With SevenNet-l3i5 (machine-learned potential), we obtain for InAlCdO4 (space group R3m) a formation energy of -1.88 eV per atom.